Simulation summary

When PtAu$_{2}$Zn$_{6}$ in Fmmm, No. 69 is calculated with DFT (r2SCAN), the ħω_p (intraband, unscreened) is 7.12 eV, the smallest eigenvalue of the unscreened plasma frequency tensor is 6.13 eV, the position of the lowest plasmon resonance is 11.71 eV, the localised surface plasmon Q factor (−ε$_{1}$/ε$_{2}$) for 633 nm light is 1.0, the solar absorptance α$_{s}$ (opaque) is 26 % and the fraction of daylight transmitted by a 10-nm-thick film is 31 %.

We ran DFT (r2SCAN) on SrMnAgP in P4/nmm, No. 129 and found that its ħω_p (intraband, unscreened) is 1.90 eV, its smallest eigenvalue of the unscreened plasma frequency tensor is 1.32 eV, its position of the lowest plasmon resonance is 12.15 eV, its solar absorptance α$_{s}$ (opaque) is 55 %, its fraction of daylight transmitted by a 10-nm-thick film is 49 % and its width of the photon-energy range with hyperbolic dispersion is 0.00 eV.

When RhInGa$_{2}$ in Cmcm, No. 63 is calculated with DFT (r2SCAN), the ħω_p (intraband, unscreened) is 4.65 eV, the smallest eigenvalue of the unscreened plasma frequency tensor is 3.66 eV, the position of the lowest plasmon resonance is 14.51 eV, the solar absorptance α$_{s}$ (opaque) is 42 %, the fraction of daylight transmitted by a 10-nm-thick film is 21 % and the width of the photon-energy range with hyperbolic dispersion is 0.00 eV.

When Hf$_{2}$CoAl$_{3}$ in P6$_{3}$/mmc, No. 194 is calculated with DFT (r2SCAN), the ħω_p (intraband, unscreened) is 2.77 eV, the smallest eigenvalue of the unscreened plasma frequency tensor is 2.38 eV, the position of the lowest plasmon resonance is 17.98 eV, the solar absorptance α$_{s}$ (opaque) is 45 %, the fraction of daylight transmitted by a 10-nm-thick film is 21 % and the width of the photon-energy range with hyperbolic dispersion is 0.00 eV.

We ran DFT (r2SCAN) on Mg$_{8}$RuIn$_{2}$ in Immm, No. 71 and found that its ħω_p (intraband, unscreened) is 4.59 eV, its smallest eigenvalue of the unscreened plasma frequency tensor is 4.16 eV, its position of the lowest plasmon resonance is 11.69 eV, its localised surface plasmon Q factor (−ε$_{1}$/ε$_{2}$) for 633 nm light is 0.16, its solar absorptance α$_{s}$ (opaque) is 34 % and its fraction of daylight transmitted by a 10-nm-thick film is 15 %.

When TiCuSi$_{2}$ in I4/mmm, No. 139 is calculated with DFT (r2SCAN), the ħω_p (intraband, unscreened) is 4.04 eV, the smallest eigenvalue of the unscreened plasma frequency tensor is 3.00 eV, the position of the lowest plasmon resonance is 18.81 eV, the solar absorptance α$_{s}$ (opaque) is 43 %, the fraction of daylight transmitted by a 10-nm-thick film is 20 % and the width of the photon-energy range with hyperbolic dispersion is 0.00 eV.

When BaSr$_{5}$Au$_{4}$ in C2/m, No. 12 is calculated with DFT (r2SCAN), the ħω_p (intraband, unscreened) is 2.58 eV, the smallest eigenvalue of the unscreened plasma frequency tensor is 2.17 eV, the position of the lowest plasmon resonance is 9.30 eV, the localised surface plasmon Q factor (−ε$_{1}$/ε$_{2}$) for 633 nm light is 1.2, the solar absorptance α$_{s}$ (opaque) is 37 % and the fraction of daylight transmitted by a 10-nm-thick film is 60 %.

When Zr$_{3}$CBiN in P$\bar{3}$m1, No. 164 is calculated with DFT (r2SCAN), the ħω_p (intraband, unscreened) is 4.81 eV, the smallest eigenvalue of the unscreened plasma frequency tensor is 3.42 eV, the position of the lowest plasmon resonance is 16.08 eV, the localised surface plasmon Q factor (−ε$_{1}$/ε$_{2}$) for 633 nm light is 0.55, the solar absorptance α$_{s}$ (opaque) is 35 % and the fraction of daylight transmitted by a 10-nm-thick film is 30 %.

We ran DFT (r2SCAN) on YMnCoC$_{2}$ in I$\bar{4}$m2, No. 119 and found that its ħω_p (intraband, unscreened) is 2.80 eV, its smallest eigenvalue of the unscreened plasma frequency tensor is 2.53 eV, its position of the lowest plasmon resonance is 12.77 eV, its solar absorptance α$_{s}$ (opaque) is 47 %, its fraction of daylight transmitted by a 10-nm-thick film is 29 % and its width of the photon-energy range with hyperbolic dispersion is 0.00 eV.

When Co$_{4}$Cu in I4/m, No. 87 is calculated with DFT (r2SCAN), the ħω_p (intraband, unscreened) is 7.17 eV, the smallest eigenvalue of the unscreened plasma frequency tensor is 7.04 eV, the position of the lowest plasmon resonance is 11.86 eV, the localised surface plasmon Q factor (−ε$_{1}$/ε$_{2}$) for 633 nm light is 0.44, the solar absorptance α$_{s}$ (opaque) is 29 % and the fraction of daylight transmitted by a 10-nm-thick film is 22 %.

We ran DFT (r2SCAN) on NbFe in Pm$\bar{3}$m, No. 221 and found that its ħω_p (intraband, unscreened) is 5.87 eV, its position of the lowest plasmon resonance is 20.35 eV, its solar absorptance α$_{s}$ (opaque) is 39 %, its fraction of daylight transmitted by a 10-nm-thick film is 21 % and its mean interband ε″ (800–2500 nm) is 36.

When molybdenum diarsenide in C2/m, No. 12 is calculated with DFT (r2SCAN), the ħω_p (intraband, unscreened) is 2.79 eV, the smallest eigenvalue of the unscreened plasma frequency tensor is 1.93 eV, the position of the lowest plasmon resonance is 22.15 eV, the solar absorptance α$_{s}$ (opaque) is 52 %, the fraction of daylight transmitted by a 10-nm-thick film is 24 % and the width of the photon-energy range with hyperbolic dispersion is 0.00 eV.